Simulation summary

At the detailed balance with unit sticking on rev-vdW-DF2 level, CH3CCC(CH3)O adsorbed on Al-terminated RuAl(100) (remark: this method missed its lab check on binding energies) shows a log₁₀ of the desorption rate coefficient in s⁻¹ at 200 °C of -11.6, a log₁₀ of the desorption rate coefficient in s⁻¹ at 300 °C of -6.2 and a log₁₀ of the desorption rate coefficient in s⁻¹ at 400 °C of -2.5.

According to optB88-vdW//rev-vdW-DF2, Cu(hfac)(vtms) adsorbed on Al-terminated θ-CuAl2(001) precovered with 21.9 Cu per nm² (1.83 nm² cell, hfac: hexafluoroacetylacetonate, vtms: vinyltrimethylsilane, SiC5H12) (remark: the same calculation in rev-vdW-DF2 missed its lab check on clean surfaces; the surface itself rearranges; the layer rearranges into a lower form than its reference; it may split as it lands; the layer is metastable; it binds differently on the clean surface) has an adsorption energy relative to that on the clean surface (positive = destabilized) of 1.35 eV.

According to r²SCAN, the •Si≡Si3 defect near the HfO₂/Si(001) interface (0.6 Å into the Si from interface 1, the upper (001) face of Si against HfO2, total charge +1, reaction: Si-H + H in a bond of the channel → bare Si + H2) (remark: one path at one site in one model; only H's modes are counted; the same calculation in HSE06 missed its lab check) has a ZPE correction to Ea,fwd with ordinary hydrogen (protium) of -0.127 eV, a ΔZPE of the forward barrier for D of -0.090 eV, a zero-point energy correction to the reverse barrier for hydrogen of -0.094 eV, a ΔE_ZPE,rev (D) of -0.067 eV, a ZPE(final state) − ZPE(initial state), H isotope of -0.033 eV and a ΔE_ZPE (reaction, D) of -0.023 eV.

According to r²SCAN, the bcc Ta(110) / Al-terminated θ-CuAl2(110) junction (stack order bottom → top, 10:4 coincidence-lattice match, strained by at most 1.4%, twist angle 3° between consecutive crystals' close-packed rows) (remark: an idealized interface; a lower structure may exist) has an interface interlayer spacing, Ta below, CuAl₂ above of 2.06 Å, a smallest Ta–Al spacing between the lower Ta and the upper CuAl₂ of 2.65 Å and a smallest Ta–Cu spacing between the lower Ta and the upper CuAl₂ of 2.49 Å.

At the r2SCAN+rVV10 level, the reaction SnH2* → Sn* + H2(g) (elimination from an adsorbed fragment; the group's H leaves with one of its own H atoms) bridging neighbouring atoms of two dimers in one row (Si and Si) on silicon (001)-2x1 passivated with hydrogen except at the sites involved (2.36 nm² supercell) shows a transition-state shift in the cell's outward dipole with respect to the surface before the reaction step of 0.01 e Å, a Hirshfeld (stockholder) charge of the reacting Sn atom in the transition structure of 0.14 e and a Δμz per cell (z outward, surface after the step minus surface before, any gaseous product removed) of 0.02 e Å.

At the LAK on r2SCAN geometries level, an O atom (bonded to 3 In and 1 Zn at 2.12 to 2.35 Å) in amorphous In-Zn oxide (In:Zn = 1:1) (defect-free, quenched sample 3) (remark: such values missed their lab check; a learned potential made the glass) shows a NQCC C_Q for ¹⁷O of 3.38 MHz.

At the B2GP-PLYP-D3(BJ)//ωB97X-D3(BJ) level, gaseous ReCl3 (name: rhenium trichloride) (remark: not checked against measurements; a ground state's spin is unsure; the ion may have a lower form) shows an electron affinity E(optimized neutral) − E(optimized anion) of 2.38 eV and a VDE (anion) of 2.99 eV.

According to transition-state theory on HSE06-D3(BJ)//r2SCAN+rVV10, the reaction O-[C3H9Si]* + Ru(EtCp)2 → O-Ru(EtCp)* + [C3H9Si]EtCp (Ru(EtCp)2 = bis(ethylcyclopentadienyl)ruthenium) at a full inhibitor layer of (dimethylamino)trimethylsilane (bound by SiMe3(NMe2) + H* → SiC3H9* + C2H7N; 2.5 per nm²) on low-cristobalite SiO₂(101) carrying 4.9 single (non-geminal) silanols per nm² (1.63 nm² supercell, gas pressure 10 Pa) (remark: not checked against measurements; from a constrained structure, not a true saddle; with estimated vibrations) has a common logarithm of the forward reaction rate coefficient (per second, from the adsorbed state) at 250 °C of -41.0.

According to r2SCAN on HSE06 geometries, the (C_Si + V_Si) complex in 4H-SiC (4H polytype, charge -2, spin 1, on the hexagonal site of Si and the quasi-cubic site of Si, about C1 symmetry, nucleus: C with 1 C at 1.57 Å and 2 Si at 1.89 Å, with the most spin) (remark: in a test radical the isotropic part was over 25% off the all-electron value) has a ¹³C Fermi contact term a of 87.8 MHz and a b(¹³C) (where A∥ = a + 2b) of 33.1 MHz.

At the r2SCAN+rVV10//rev-vdW-DF2 level, the dissociation of Ta(NH)Br₃* into Ta(NH)Br₂* and Br* on N-terminated ε-TaN(101̄1) (remark: the same calculation in rev-vdW-DF2 missed its lab check) shows an intrinsic activation energy of the surface step, from the adsorbed reactant of 0.06 eV.

According to harmonic transition-state theory on RPBE//rev-vdW-DF2, decomposition of adsorbed WO₂(CH₃)Cl to adsorbed WO₂Cl and adsorbed CH₃ on the W(110) surface (remark: an earlier saddle may be higher; the saddle is mainly another motion than the bond's breaking) has a decadic logarithm of the forward rate coefficient in s⁻¹ at 200 °C of 5.1, a decadic logarithm of the forward rate coefficient in s⁻¹ at 300 °C of 6.3, a decadic logarithm of the forward rate coefficient in s⁻¹ at 400 °C of 7.2 and a 300 °C reverse rate constant per site at unit coverages, log10(k/s⁻¹) of 3.4.

According to a collision-limit estimate on CCSD(T)//PBE0-D3(BJ), the gas-phase reaction [CuBr]2 → 2 CuBr (remark: not checked against measurements) has an upper-limit estimate of log10(k∞ / s⁻¹) at T = 200 °C of -9.0, an upper-limit estimate of log10(k∞ / s⁻¹) at T = 300 °C of -4.5 and an upper-limit estimate of log10(k∞ / s⁻¹) at T = 400 °C of -1.3.

According to r2SCAN+rVV10 + SOC, Sb on Ga's site in free-standing monolayer GaTe (remark: such values missed their lab check) has a double donor level (2+/+) above Ev of -0.35 eV, a double donor level (2+/+) below Ec of 2.06 eV, a Fermi-level position of the +2/+1 charge-state transition, with the vacuum level as zero of -5.76 eV, a donor level (+/0) above Ev of 0.29 eV, a donor level (+/0) below Ec of 1.42 eV and a Fermi-level position of the +1/0 charge-state transition, with the vacuum level as zero of -5.12 eV.

According to r2SCAN+rVV10, the reaction O-[C3H9Si]* + MoCl5 → O-MoCl4* + [C3H9Si]Cl at a full inhibitor layer of (dimethylamino)trimethylsilane (bound by SiMe3(NMe2) + H* → SiC3H9* + C2H7N; 2.5 per nm²), less one molecule per cell, on non-crystalline RuO₂ skin on Ru(0001) carrying 3.8 OH groups per nm² (native oxide of ruthenium, modelled) (1.57 nm² supercell) (remark: not checked against measurements; a surface atom is drawn up, over an unknown barrier; its electronic state is in doubt; one patch of a glass that a learned potential made; other bonds change too) has a final-state energy with products adsorbed, relative to reactants at infinite separation of -0.78 eV.

According to r2SCAN+rVV10, wurtzite Al0.75Sc0.25N with Ga on 16.7% of the cation sites ((0001) film at -1% biaxial strain, one quasi-random Al28Sc12Ga8N48 cell) (remark: not checked against measurements) has a κ⊥ (static, perpendicular to c, fixed strain) of 9.21 and a static relative permittivity εr along c at constant strain of 11.48.

According to r2SCAN on r2SCAN+rVV10 geometries, a Sn atom (bonded to 4 N, and to 2 O of the surface) of intact adsorbed Sn(NMe2)4 on clean amorphous InGaZnO₄ surface (surface coverage 0.86 nm⁻²) (remark: one small patch, and a learned potential made the glass) has a Bader charge on Sn in the ground state of 2.22 e, a QTAIM charge of Sn in the presence of the core hole, including the hole's charge of 2.38 e and a change in adsorbate Bader electron population from the ground state to the core-hole state (overestimates electron transfer) of 0.31.